Simulation summary

TaNbC2(11-20) surface (P-6m2, no. 187), 9.2 Å film / DFT-PBE / surface energy 2.43 J/m2
HfZrGe2O8 (I-4, no. 82), niobium atom occupying a germanium lattice site (site 1 of 2), 1 in 4 / DFT-PBE / substitution energy -2.02 eV